Calculated properties

When ordered ZnS₀.₆Se₀.₄ [R3m, #160] (under +1.5% shear between [0001] and [11̄00]) is calculated with GGA-PBEsol, the mean NN distance is 2.343 Å, the shortest Se nearest-neighbour distance is 2.402 Å and the largest Se–ligand distance in the first coordination shell is 2.441 Å.
When NbO₄Ti [P4̄m2, #115] (lattice fixed to that of ScNbO₄) is calculated with GGA-PBE, the mean NN distance is 1.972 Å and the average distance from the Ti site to its 4 nearest neighbors is 1.976 Å.
When Na3SbS4 [I-43m] (+2% uniaxial strain along [111], other dimensions held) is calculated with GGA-PBEsol, the mean NN distance is 2.565 Å, the shortest Na nearest-neighbour distance is 2.910 Å and the largest Na–ligand distance in the first coordination shell is 2.971 Å.
We ran GGA-PBEsol on C₃Ge₃Pb₂Si₄ [P3m1, #156] (lattice fixed to that of Sn₂Si₄C₃Ge₃) and found that its mean NN distance is 2.134 Å and its first-shell ⟨d⟩ at the Pb site is 2.245 Å.
When CdS₃Zn₂ [P3m1, #156] (+3% uniaxial deformation along [112̄0], cell otherwise fixed) is calculated with GGA-PBE, the mean NN distance is 2.399 Å, the shortest Cd nearest-neighbour distance is 2.528 Å and the largest Cd–ligand distance in the first coordination shell is 2.573 Å.
We ran GGA-PBEsol on ordered Hf₀.₅Zr₀.₂₅Ti₀.₂₅Si [Pm, #6] (under +1.5% shear between [010] and [001]) and found that its mean NN distance is 2.537 Å, its shortest Hf nearest-neighbour distance is 2.628 Å and its largest Hf–ligand distance in the first coordination shell is 2.909 Å.
When C14 Laves phase CaLi2 [P63/mmc] (on the lattice of CaMg2) is calculated with GGA-PBEsol, the mean NN distance is 3.223 Å and the average distance from the Li site to its 6 nearest neighbors is 3.087 Å.
We ran r2SCAN+D3(BJ) on Bi₅SbSe₂Te₇ [P3m1, #156] ((0001) in-plane biaxial strain of +1%, no out-of-plane cell relaxation) and found that its mean NN distance is 3.055 Å, its shortest Se nearest-neighbour distance is 2.904 Å and its largest Se–ligand distance in the first coordination shell is 3.120 Å.
When a free-standing 2D crystal of ordered Hf₀.₅Zr₀.₅SSe (in-plane εxx = εyy = -1.5%) is calculated with GGA-PBE, the mean NN distance is 2.593 Å, the vertical distance between the top and bottom atoms is 3.287 Å, the shortest Zr nearest-neighbour distance is 2.567 Å and the largest Zr–ligand distance in the first coordination shell is 2.694 Å.
We ran GGA-PBE on PtGe2 [Pnnm] (+4.5% shear strain between [010] and [100]) and found that its mean NN distance is 2.523 Å, its shortest Ge nearest-neighbour distance is 2.505 Å and its largest Ge–ligand distance in the first coordination shell is 2.588 Å.
When PbSi₃ [R3m, #160] (lattice fixed to that of SnSi₃) is calculated with GGA-PBEsol, the mean NN distance is 2.396 Å and the average distance from the Pb site to its 4 nearest neighbors is 2.569 Å.
When O₄TiV [Cmmm, #65] ((001) in-plane biaxial strain of +3%, no out-of-plane cell relaxation) is calculated with GGA-PBE, the mean NN distance is 1.945 Å, the shortest O nearest-neighbour distance is 1.935 Å and the largest O–ligand distance in the first coordination shell is 2.109 Å.
When ordered Ta₀.₅Nb₀.₅N [Cm, #8] (+2.4% uniaxial deformation along [001], cell otherwise fixed) is calculated with LDA, the mean NN distance is 2.085 Å, the shortest Nb nearest-neighbour distance is 2.046 Å and the largest Nb–ligand distance in the first coordination shell is 2.174 Å.
We ran GGA-PBE on CuScTe₂ [P3m1, #156] (+2% uniaxial deformation along [112̄0], cell otherwise fixed) and found that its mean NN distance is 2.685 Å, its shortest Sc nearest-neighbour distance is 2.917 Å and its largest Sc–ligand distance in the first coordination shell is 3.053 Å.
We ran GGA-PBE on ordered SrHf₀.₅Ti₀.₅O₃ [Amm2, #38] (-3% uniaxial deformation along [010], cell otherwise fixed) and found that its mean NN distance is 2.086 Å, its shortest O nearest-neighbour distance is 1.862 Å and its largest O–ligand distance in the first coordination shell is 2.081 Å.
When magnesium metagermanate [Cm, #8] (under +1.5% shear between [010] and [100]) is calculated with GGA-PBE, the mean NN distance is 1.846 Å, the shortest O nearest-neighbour distance is 1.733 Å and the largest O–ligand distance in the first coordination shell is 2.198 Å.
When As₃Ga₆PSb₂ [P1, #1] ((001) in-plane biaxial strain of +3%, no out-of-plane cell relaxation) is calculated with GGA-PBEsol, the mean NN distance is 2.491 Å, the shortest As nearest-neighbour distance is 2.492 Å and the largest As–ligand distance in the first coordination shell is 2.547 Å.
We ran GGA-PBE on ordered Cd₀.₂₅Zn₀.₇₅S₀.₅Te₀.₅ [P4̄m2, #115] ((001) in-plane biaxial strain of +1.6%, no out-of-plane cell relaxation) and found that its mean NN distance is 2.553 Å, its shortest S nearest-neighbour distance is 2.448 Å and its largest S–ligand distance in the first coordination shell is 2.462 Å.
When HfZr3Se8 [R-3m] (+1.8% shear strain between [0001] and [1-100]) is calculated with r²SCAN, the mean NN distance is 2.676 Å, the shortest Hf nearest-neighbour distance is 2.644 Å and the largest Hf–ligand distance in the first coordination shell is 2.914 Å.
When MoReS₃Se [P3m1, #156] ((0001) in-plane biaxial strain of +3%, no out-of-plane cell relaxation) is calculated with PBE+D3(BJ), the mean NN distance is 2.430 Å, the shortest Re nearest-neighbour distance is 2.373 Å and the largest Re–ligand distance in the first coordination shell is 2.572 Å.
We ran GGA-PBE on ZnSiN2 [R3m] (+1.6% biaxial strain in the (0001) plane, other dimensions held) and found that its mean NN distance is 1.808 Å, its shortest N nearest-neighbour distance is 1.671 Å and its largest N–ligand distance in the first coordination shell is 2.151 Å.
When ordered Ge₀.₂₅Si₀.₇₅O₂ [Pmmm, #47] (under +1.5% shear between [001] and [100]) is calculated with GGA-PBEsol, the mean NN distance is 1.783 Å, the shortest O nearest-neighbour distance is 1.761 Å and the largest O–ligand distance in the first coordination shell is 1.892 Å.
When Ba3In2O6 [I4/mmm] (+2.4% uniaxial strain along [001], other dimensions held) is calculated with GGA-PBEsol, the mean NN distance is 2.266 Å, the shortest In nearest-neighbour distance is 2.092 Å and the largest In–ligand distance in the first coordination shell is 2.135 Å.
We ran LDA on cadmium tin nitride [R3m, #160] (lattice fixed to that of ZnSnN₂) and found that its mean NN distance is 1.987 Å and its average distance from the Cd site to its 4 nearest neighbors is 2.080 Å.
We ran GGA-PBEsol on ordered Ti₀.₅Zr₀.₅N [P6̄m2, #187] (lattice fixed to that of HfZrN₂) and found that its mean NN distance is 2.268 Å and its average distance from the Ti site to its 6 nearest neighbors is 2.243 Å.
When ordered Ga₀.₄Al₀.₆Sb [Imm2, #44] ((100) in-plane biaxial strain of -2.25%, no out-of-plane cell relaxation) is calculated with r²SCAN, the mean NN distance is 2.618 Å, the shortest Ga nearest-neighbour distance is 2.608 Å and the largest Ga–ligand distance in the first coordination shell is 2.632 Å.
We ran GGA-PBE on Al₈Cu₄Y [I4/mmm, #139] ((100) in-plane biaxial strain of +2%, no out-of-plane cell relaxation) and found that its mean NN distance is 2.659 Å, its shortest Y nearest-neighbour distance is 3.064 Å and its largest Y–ligand distance in the first coordination shell is 3.410 Å.
We ran r2SCAN+D3(BJ) on GaHgSSe [P6̄m2, #187] (lattice fixed to that of InGaSSe) and found that its mean NN distance is 2.430 Å and its average distance from the Hg site to its 4 nearest neighbors is 2.539 Å.
We ran GGA-PBE on Cu2MnGeS4 [Pmn21] (+3% shear strain between [001] and [100]) and found that its mean NN distance is 2.297 Å, its shortest Cu nearest-neighbour distance is 2.299 Å and its largest Cu–ligand distance in the first coordination shell is 2.331 Å.
When In3GaSe4 [Cmmm] (+3% uniaxial strain along [001], other dimensions held) is calculated with r²SCAN, the mean NN distance is 2.884 Å, the shortest Ga nearest-neighbour distance is 2.984 Å and the largest Ga–ligand distance in the first coordination shell is 3.005 Å.
We ran GGA-PBE on TiWO5 [I4mm] (on the lattice of HfWO5) and found that its mean NN distance is 1.908 Å and its average distance from the Ti site to its 5 nearest neighbors is 1.982 Å.
When InNPb₂ [P6₃/mmc, #194] (lattice fixed to that of InSn₂N) is calculated with GGA-PBE, the mean NN distance is 2.685 Å and the average distance from the Pb site to its 3 nearest neighbors is 2.469 Å.